With PBE, we obtain for Al$_8$In$_2$P$_5$Sb$_2$As$_3$ (No. 8) a directionally averaged hole effective mass (harmonic mean) of 0.337 m_0 and a mixing energy relative to In$_2$Al$_8$P$_5$Sb$_5$ and In$_2$Al$_8$P$_5$As$_5$ in the Cm structure of 8.237 meV atom⁻¹.